Simulation summary

* Sr2Pd4PAs3 (space group P-4m2, tetragonal), neutral As-site vacancy (V_As) (4-fold site), 40-atom supercell: DFT (r2SCAN) average outward relaxation of the first-neighbor shell around the defect -0.136 angstrom, maximum host-atom displacement Δr_max 0.137 angstrom